formula  space group  case  functional  remark  result
(302)[010] symmetrical tilt grain boundary in TiO₂ with the rutile structure  -  -  HSE06  not checked against measurements; may depend on the cell's size; a lower structure may exist; the boundary is a wide layer  work of separation into two free surfaces 1.27 J m⁻²
low-density a-InGaZnO₄ (ρ = 4.75 g/cm³)  -  Zn atom (bonded to 4 O at 1.91 to 2.15 Å), defect-free, melt-quenched sample 2  LAK on r2SCAN geometries  such values missed their lab check; a learned potential made the glass  ⁶⁷Zn C_Q 44.7 MHz
a-SiOCN containing 11 at.% H (Si₄₀O₄₀N₁₈C₁₀H₁₄ cell)  -  reaction Si-O + H2O → Si-OH + H-O of one molecule with one Si-O bond, site selected for a low-energy activated complex, Si–O distance 1.65 Å, first shell of 2 O and 2 N for the attacked Si and 2 Si for the leaving O, Si–O–Si = 134°  rev-vdW-DF2 on r2SCAN+rVV10 geometries  barely checked against measurements; the glass is a bond-switching model; probably about 0.2 eV too low, to judge by coupled cluster on molecules  reaction barrier measured from the free molecule and the empty glass 0.36 eV; E_a (from the molecule's lowest state next to the bond) 0.97 eV
NiAl  Pm3̄m  cobalt diffusion by exchange with a vacancy, substitutional on the Al site, paired with V_Al  optB86b-vdW on r2SCAN geometries  -  Co magnetic moment at the saddle point 0.0 μ_B
a-InGaZnO (In:Ga:Zn = 1:1:4)  -  O atom (bonded to 2 In and 2 Zn; 2.91 Å from the defect) at an O vacancy (charge 0; the missing O was bonded to 1 In, 1 Ga and 2 Zn; nearest metals Ga at 1.6 Å, Zn at 1.7 Å, In at 2.4 Å, Zn at 2.6 Å and Zn at 3.3 Å)  r2SCAN  not checked against measurements; a learned potential made the glass; with the core hole its sign may differ  ΔE_B(O 1s, initial state) with respect to the pristine-film O average 0.19 eV; initial-state contribution to the O 1s binding energy shift, referenced to the same atom with no defect present 0.23 eV
KNbO₃ crystallized in a perovskite lattice  -  monodomain R3m phase under 0% (001) epitaxial strain, pseudocubic axes chosen so that a ≤ b, 0 K, lattice vectors fixed  PBEsol  the same calculation in r2SCAN+rVV10 missed its lab check; the cell is polar, so this may be a frozen ferroelectric's response  lowest principal static dielectric constant 30.8; middle eigenvalue of ε_static 52.5; static relative permittivity ε_r (maximum principal value) 53.4
pristine W(110)  -  reaction HfCp(OMe)3 → Hf(C5H5)(OMe)2* + OMe* (HfCp(OMe)3 = (cyclopentadienyl)trimethoxohafnium) at a full inhibitor layer of butanethiol (bound by BuSH → C4H9* + S* + ½ H2; 2.7 per nm²), 1.48 nm² supercell, gas pressure 10 Pa  transition-state theory on optB88-vdW//r2SCAN+rVV10  not checked against measurements; no saddle was found; the inhibitors move aside, over an unknown barrier; the product can fall back, so it assumes a further step that takes 1 s; the products lie above the transition state; with estimated vibrations  log10 of the net rate per site in s⁻¹ at 150 °C, ignoring competing reactions -18.4; log10 of the net rate per site in s⁻¹ at 250 °C, ignoring competing reactions -18.6; log10 of the net rate per site in s⁻¹ at 350 °C, ignoring competing reactions -18.6
a-InGaZnO (In:Ga:Zn = 2:1:3)  -  In atom (bonded to 5 O; 2.98 Å from the defect) at an O vacancy holding two H (charge +2; as one H on metal and a hydroxyl; the missing O was bonded to 1 In and 2 Zn; nearest metals Zn at 1.9 Å, In at 2.2 Å, Zn at 2.4 Å, In at 3.1 Å and Zn at 3.6 Å)  LAK on r2SCAN geometries  such values missed their lab check, which had only other elements; a learned potential made the glass  ¹¹⁵In quadrupole coupling C_Q (eQV_zz/h) -271 MHz
bond scission of adsorbed SiH₃OH that gives SiH₂OH* and H* on ruthenium (101̄5)  -  -  r2SCAN+rVV10//rev-vdW-DF2  the same calculation in rev-vdW-DF2 missed its lab check; it probably has a faster way to split; no saddle, as the path falls straight to the products; a reactant or product has no intact minimum  barrier along the proposed path, relative to the gas-phase reactant -3.38 eV
amorphous Si3N4 with 4.3 NH2 and 4.3 NH per nm²  -  etch step (*N)3SiF + HF(g) → (*N)2SiF2 + *NH (HF breaking the Si-N back bond), at the Si that starts bonded to F at 1.61, N at 1.74, N at 1.74 and N at 1.75 Å, whose 1.75 Å bond breaks, 1.16 nm² cell  transition-state theory on HSE06-D3(BJ)//r2SCAN+rVV10  r2SCAN+rVV10 missed its lab check on barriers; its edge-sharing tetrahedra may be unusually reactive; one patch of a glass that a learned potential made; one site of one small amorphous model; the surface is metastable, as it has a lower form  log10(r/s⁻¹) for barrier crossing per vacant site from the gas at 1 Torr and 250 °C -10.4; log10(r/s⁻¹) for barrier crossing per vacant site from the gas at 1 Torr and 600 °C -5.2; log base 10 of the per-second reaction rate constant of the adsorbed species at 25 °C -19.9; log base 10 of the per-second reaction rate constant of the adsorbed species at 250 °C -6.2; log base 10 of the per-second reaction rate constant of the adsorbed species at 600 °C 1.1
the gas-phase dissociative ionization e⁻ + Pt(OH)2 → Pt(OH) + OH⁺ + 2 e⁻  -  -  PBE0-D3(BJ)//ωB97X-D3(BJ)  not checked against measurements; a ground state's spin is unsure  thermochemical threshold at 0 K 16.46 eV
AlN  -  interstitial carbon atom, N↑ − N↓ equivalent to 0 μB at q = +2 and 1 μB at q = +1, higher-lying local minimum at q = +2  DD-r2SCAN  -  ΔQ (+2/+1) 3.63 amu^½ Å; maximum displacement of any atom between the q = +2 and q = +1 geometries 0.58 angstrom
cation-codoped polar orthorhombic ZrO₂ containing Ba (6.25% of cation sites) and W (6.25% of cation sites)  -  cell and ions relaxed to zero stress, single Zr₂₈Ba₂W₂O₆₄ SQS cell  LDA  linear only in small fields; functionals disagree widely  mean static dielectric constant at fixed strain 30.0; static dielectric constant along the long a axis at fixed strain 24.4; clamped static relative permittivity along b 33.4; ε_33^S (static, polar axis c) 32.2
RuF3 adsorbed on Ru/Si-terminated CsCl-type RuSi(110)  -  -  detailed balance with unit sticking on r2SCAN+rVV10//rev-vdW-DF2  the same calculation in rev-vdW-DF2 missed its lab check on binding energies  log10 k_des(200 °C) in s⁻¹ -21.4; log10 k_des(300 °C) in s⁻¹ -14.3; log10 k_des(400 °C) in s⁻¹ -9.3
t-Hf₀.₅Zr₀.₅O₂ (space group P42/nmc) co-doped with 6.25% La and 6.25% Al on cation sites plus 3.12% compensating V_O per O site  -  cell and ions relaxed to zero stress, single Hf₁₄Zr₁₄La₂Al₂O₆₂ SQS cell  r2SCAN+rVV10  the tetragonal cell is distorted, and is tetragonal only on average  effective coordination number of lanthanum 7.7; average bond length l_av of La 2.455 angstrom; effective coordination number of hafnium 6.5; average bond length l_av of Hf 2.124 angstrom; effective coordination number of zirconium 6.5; average bond length l_av of Zr 2.143 angstrom
Cu₂Al₃  P3̄m1  aluminum-site vacancy  PBEsol + transition-state theory with r2SCAN vibrations  the same calculation in r2SCAN missed its lab check on diffusion in compounds; its lowest form is Cu vacancy plus Cu on Al's site  lg D of the defect itself, ⊥ c, 300 °C, D in cm² s⁻¹ -10.5
W/o-Hf₀.₅Zr₀.₅O₂/W stack in short circuit ((001)-oriented Pca2_1 film, (110)-oriented metal)  -  8 cation planes thick, ordered alloy, bcc W strained to fit the film, abrupt single-domain model, polarization counted from cubic fluorite, with 1 O removed for each outermost cation at its top interface, polarized away from the top interface, planes counted from the interface that the polarization points away from  r2SCAN+rVV10  not checked against measurements  electronic density of states D(E_F) in cation layer 1 0.33 per eV per cation; electronic density of states D(E_F) in cation layer 2 0.014 per eV per cation; electronic density of states D(E_F) in cation layer 3 0.0011 per eV per cation; electronic density of states D(E_F) in cation layer 4 9.6e-05 per eV per cation; electronic density of states D(E_F) in cation layer 5 5.1e-05 per eV per cation; electronic density of states D(E_F) in cation layer 6 0.00051 per eV per cation
initially bare MgO(100), after replacing 5.7 O per nm² by 2 F each  -  1.41 nm^2 surface supercell  r2SCAN+rVV10  a rebuilt layer, which a real surface needn't reach  mean q_Bader(Mg) before modification, lifted surface Mg bonded to 4 added F atoms 1.74 e; mean Bader charge after the modification, lifted surface Mg bonded to 4 F of the added atoms 1.77 e
dissociation of adsorbed Hf(NH₂) into Hf* and NH₂* on Hf/N-terminated HfN(100)  -  -  rev-vdW-DF2  this method missed its lab check; the program warned about an electronic state  E_a from the adsorbed reactant 1.21 eV
amorphous HfO₂ film surface with an areal OH density of 6.7/nm²  -  reaction MoO2Cl2 → MoO2Cl* + Cl* at a full inhibitor layer of trimethoxy(propyl)silane (bound by Si(nPr)(OMe)3 + H* → SiC5H13O2* + CH4O; 2.5 per nm²), simulation cell cross-section 1.19 nm²  rev-vdW-DF2//r2SCAN+rVV10  not checked against measurements; from a constrained structure, not a true saddle; one patch of a glass that a learned potential made; the top may be a constrained point on the way into the layer  transition-state energy relative to the separated reactants 0.08 eV; inhibitor-induced shift in transition-state energy (inhibited minus uninhibited surface, each at its best site) 1.43 eV
otherwise clean Ge(001)-2×1, with its top layer of Si  -  reaction Cl* + H* → HCl(g) (recombinative desorption) at neighbouring atoms of two dimers in one row (Si-Cl and Si-H), 2.56 nm² cell  r2SCAN+rVV10  the saddle may be that of another motion  transition-state interatomic distance of the Cl–H bond made in the reaction 1.32 angstrom; transition-state interatomic distance of the Si–H bond broken in the reaction 2.41 angstrom; transition-state interatomic distance of the Si–Cl bond broken in the reaction 3.66 angstrom; lower bound on the imaginary frequency of the transition state 25 cm^-1
OH/H-terminated Si(100)-(2×1), one OH and one H per dimer with the OH all on one side of the row, with 1.7 OH per nm² replaced by F  -  removal of one surface atom as SiF2(g), 1.18 nm^2 surface supercell  RPBE//r2SCAN+rVV10  not checked against measurements; an upper bound  ΔE_removal at the most favorable site found, with any ligands drawn from the surface 4.04 eV
SiMe2(NMe2)2 adsorbed on a free sheet of graphene  -  adsorbed as the whole molecule, 0.77 per square nanometre  r2SCAN+rVV10  not checked against measurements  ΔE_ads (negative means binding) -0.53 eV
polar orthorhombic (Pca2_1) HfO₂, Al on 6.25% of cation sites, Y on 6.25% of cation sites, compensating O vacancies on 3.12% of O sites  -  mechanically free, single Hf₂₈Al₂Y₂O₆₂ SQS, monodomain, long axis as 1, polarization as 3, sign of P taken from the fluorite reference  r2SCAN+rVV10  not checked against measurements; the polar phase is strongly distorted  thin-film piezoelectric coefficient d33,f along c, substrate-clamped -2.63 pm/V
gaseous ICN  -  name: cyanogen iodide  CCSD(T)//ωB97X-D3(BJ)  -  vertical IE 10.83 eV; adiabatic ionisation potential (AIP) 10.79 eV
isolated neutral Al–P diatomic system  -  lowest state found, referenced to the free atoms  scalar-relativistic MP2  not checked against measurements  interaction energy at a separation of 0.125 Å 9980.7 eV; interaction energy at a separation of 0.15 Å 7343.7 eV; interaction energy at a separation of 0.2 Å 4301.2 eV; interaction energy at a separation of 0.25 Å 2702.6 eV; interaction energy at a separation of 0.3 Å 1806.2 eV; interaction energy at a separation of 0.35 Å 1277.4 eV
a-In-Ga-O (cation ratio In:Ga = 1:1)  -  Ga atom (neighbours O at 1.89, 1.92, 1.96, 2.03 and 2.06 Å; nearest metal In at 3.09 Å; 2.54 Å from the defect) at interstitial H (charge +1; as a hydroxyl; nearest metals Ga at 2.5 Å, Ga at 2.7 Å, In at 2.7 Å, In at 2.7 Å and Ga at 2.8 Å)  r2SCAN ΔSCF  not checked against measurements; a learned potential made the glass; without the cell's charged background, about 0.2 eV higher per unit of positive charge  Ga 2p core-level binding energy shift relative to the Ga average in the defect-free film 0.53 eV
the reaction Si2* → 2 Si* on Al-terminated θ-CuAl2(001)  -  -  harmonic transition-state theory on r2SCAN+rVV10//rev-vdW-DF2  the same calculation in rev-vdW-DF2 missed its lab check on barriers; an earlier saddle may be higher; no saddle was found on the path  log10 of the forward rate coefficient in s⁻¹ at 200 °C 10.4; log10 of the forward rate coefficient in s⁻¹ at 300 °C 11.0; log10 of the forward rate coefficient in s⁻¹ at 400 °C 11.5; log10 of the reverse rate coefficient in s⁻¹ per surface site at 300 °C, for unit coverages of the reacting species 5.3
a-InGaZnO (In:Ga:Zn = 1:2:1)  -  In atom (bonded to 6 O; 3.32 Å from the defect) at an O vacancy (charge +2; the missing O was bonded to 2 In and 1 Ga; nearest metals In at 2.4 Å, Ga at 2.6 Å, Ga at 2.8 Å, In at 3.0 Å and Ga at 3.2 Å)  r2SCAN  such values missed their lab check, which had only other elements; a learned potential made the glass  ¹¹⁵In quadrupole coupling C_Q (eQV_zz/h) -232 MHz; asymmetry parameter η of the electric field gradient tensor 0.69
a-InGaZnO (In:Ga:Zn = 4:1:1)  -  O atom (bonded to 2 Ga and 1 Zn; 3.63 Å from the defect) at interstitial H (charge -1; as H on metal; nearest metals Zn at 1.7 Å, Ga at 1.7 Å, Zn at 2.3 Å, Zn at 2.7 Å and Ga at 3.1 Å)  r2SCAN  such values missed their lab check; a learned potential made the glass; usually not the lowest form at this charge  nuclear quadrupole coupling constant C_Q of ¹⁷O 5.58 MHz; asymmetry parameter η of the electric field gradient tensor 0.37
gaseous As(OEt)3  -  name: triethoxyarsine  PBE0-D3(BJ)//ωB97X-D3(BJ)  not checked against measurements  vertical IE 9.12 eV; adiabatic ionisation potential (AIP) 8.52 eV
the intermediate in the aqueous oxidation of the Ge-Si bond of Ge(SiH3)(OH)2-SiH3 (a cluster model of SiGe) by H2SO5  -  3 further explicit waters, etchant at 1 mol/L, its parts already together, multistep oxidation; at this point: adduct  B3LYP-D4/C-PCM  -  Ge–Si distance to the leaving group 2.399 angstrom